{"formula": "ZnO(0001) (wurtzite, hydroxylated, 5.6 bridging OH/nm²)", "case": "surface O atom (bonded to 2 H and Zn; donating an H bond to Cl, donating an H bond to O; 0.6 Å above the adsorbate-free surface's top heavy atom) beside reacted HCl (split into Cl (on Zn) and H (on O)), surface coverage 0.92 nm⁻²", "xc": "r²SCAN+rVV10", "remark": "the slab has an unscreened polarization field; other products may be lower", "smallest bonded O–H distance [Å]": 0.97, "longest O–H bond [Å]": 1.01, "O-Zn bond distance [Å]": 2.07, "H···A contact length of the donated hydrogen bond (A = O) [Å]": 1.62, "H···A contact length of the donated hydrogen bond (A = Cl) [Å]": 2.33}